Simulation summary

Al2SbAs (space group P-4m2), F_i defect, ordered alloy by r²SCAN+rVV10 -> shortest F–Al separation, defect charge +1 1.76 Å, shortest F–Al separation, defect charge 0 1.97 Å